## monoclinic gallium oxide, Ga-site Re, on the Ga site with 6 O neighbours at a mean 2.00 Å, net spin 0 μB at charge +4 and 1 μB at charge +3, in a metastable form at charge +4
HISS results
mass-weighted lattice relaxation ΔQ between the +4 and +3 charge states: 3.24 amu^½ Å
max. atomic displacement, +4/+3: 0.25 angstrom

## silicon, defect pair of Ga at a substitutional site and Ga at a substitutional site, net spin 1 μB at charge -1 and 0 μB at charge -2
HISS results
remark: the pair isn't bound at some charges
mass-weighted lattice relaxation ΔQ between the -1 and -2 charge states: 1.75 amu^½ Å
max. atomic displacement, -1/-2: 0.12 angstrom

## monoclinic hafnium oxide, defect pair of Hf-site Ca and a H interstitial defect, net spin 0 μB at charge +1 and 1 μB at charge 0, in a metastable form at charge 0
DD-r2SCAN results
remark: one charge is never the lowest (negative U)
mass-weighted lattice relaxation ΔQ between the +1 and 0 charge states: 6.54 amu^½ Å
max. atomic displacement, +1/0: 1.01 angstrom

## aluminum nitride, Al-site Ag, net spin 2 μB at charge 0 and 1 μB at charge -1
HSE06 hybrid DFT results
mass-weighted lattice relaxation ΔQ between the 0 and -1 charge states: 1.01 amu^½ Å
max. atomic displacement, 0/-1: 0.07 angstrom

## alpha-quartz silica, defect pair of Si-site Zr and an O interstitial, net spin 0 μB at charge 0 and 1 μB at charge -1
HISS results
mass-weighted lattice relaxation ΔQ between the 0 and -1 charge states: 4.90 amu^½ Å
max. atomic displacement, 0/-1: 0.64 angstrom